{"compound": "single Al adatom at a close-packed step on vicinal Pt(100)", "method": "transition-state theory on RPBE with r²SCAN+rVV10's prefactor", "remark": "the same calculation in r2SCAN+rVV10 missed its lab check on barriers; the prefactor is assumed, and may be tenfold off", "rate constant k(25 °C) per path for descent of the step by the exchange mechanism [s⁻¹]": 980000, "rate constant k(100 °C) per path for descent of the step by the exchange mechanism [s⁻¹]": 2.4e+07, "rate constant k(250 °C) per path for descent of the step by the exchange mechanism [s⁻¹]": 9.5e+08, "rate constant k(400 °C) per path for descent of the step by the exchange mechanism [s⁻¹]": 7.3e+09}
{"compound": "bond scission in SiH2I* yielding SiHI* + H* on Si-terminated HfSi(210) (axes chosen so that b < c < a)", "method": "RPBE//rev-vdW-DF2", "remark": "the barrier may be far too high, as the path may not begin at the reactant's lowest pose", "transition-state energy relative to the adsorbed reactant [eV]": 0.45}